Computed values

Crystal; Symmetry; Case; Theory; Remark; Result
hexagonal K2In; P6/mmm; -; AM05; without LO-TO splitting; top zone-centre optical mode 120 cm-1
rhombohedral In3Se4; R-3m; uniaxial strain ε = -1.2% along [1-100]; DFT-LDA; -; electronic DOS in a window of about ±0.2 eV centered on the Fermi energy 0.164 states/eV per atom
trigonal CaPdPO6; P312; -3.6% (0001) biaxial strain, out-of-plane dimension fixed; GGA-PBEsol; doubtful: the average over energy may be far from the value at the Fermi level itself, and can even change the other way; electronic DOS in a window of about ±0.2 eV centered on the Fermi energy 0.670 states/eV per atom
tetragonal CaWSe4; I4_1/a; -; GGA-PBEsol; -; "transverse wave speed c_T in a polycrystalline solid 1.188 km s⁻¹; elastic Debye temperature θ_D 134.3 K"
Hf2Ir2Co2SnAl; P-4m2; -; GGA-PBEsol; -; average volume per atom 15 A^3/atom
Cu2SbSn; Cmmm; -; GGA-PBEsol; -; average volume per atom 18 A^3/atom
Mg2SnS2Te; P3m1; -; HSE; -; theoretical band gap 0.9 eV
monoclinic Sr4Ga2Ge2BiAs; Pm; same cell size and shape as Sr4Al2Ge2BiAs; r²SCAN; -; electronic DOS in a window of about ±0.2 eV centered on the Fermi energy 0.247 states/eV per atom